DFT-r2SCAN run on ScCo2CP (Cmcm) finished: plasma frequency ω_p = 2.83 eV, v_F,rms = 2.25 ×10⁵ m/s, λ × ρ_0 = 15.2 ×10⁻¹⁶ Ω m², smallest intraband plasma frequency = 2.70 eV, highest plasma frequency ω_p in any direction = 2.91 eV, ρ × λ (best axis) = 14.8 ×10⁻¹⁶ Ω m²
DFT-r2SCAN run on Ta3Mo2Pt (P4/mmm) finished: plasma frequency ω_p = 4.58 eV, v_F,rms = 4.91 ×10⁵ m/s, λ × ρ_0 = 12.3 ×10⁻¹⁶ Ω m², smallest intraband plasma frequency = 4.47 eV, highest plasma frequency ω_p in any direction = 4.80 eV, ρ × λ (best axis) = 12.0 ×10⁻¹⁶ Ω m²
DFT-r2SCAN run on monoclinic intermetallic BaZnGa (C2/m) finished: plasma frequency ω_p = 3.44 eV, v_F,rms = 4.87 ×10⁵ m/s, λ × ρ_0 = 22.4 ×10⁻¹⁶ Ω m², smallest intraband plasma frequency = 2.72 eV, highest plasma frequency ω_p in any direction = 3.78 eV, ρ × λ (best axis) = 18.1 ×10⁻¹⁶ Ω m²
DFT-r2SCAN run on V6CP2 (C2/m) finished: plasma frequency ω_p = 3.35 eV, v_F,rms = 3.17 ×10⁵ m/s, λ × ρ_0 = 14.7 ×10⁻¹⁶ Ω m², smallest intraband plasma frequency = 3.21 eV, highest plasma frequency ω_p in any direction = 3.53 eV, ρ × λ (best axis) = 13.6 ×10⁻¹⁶ Ω m²